Simulation summary

[RPBE//r2SCAN+rVV10] (101) surface of α-cristobalite SiO2 with 4.9 F/nm², etch step (*O)SiF3 + Cl(g) → *O• + SiClF3(g) (Cl• breaking the last Si-O back bond, from the Si side; once the site has reacted with 2 HF), surface unit cell of 1.63 nm² (remark: not checked against measurements): ΔE_des of the gaseous product = -0.13 eV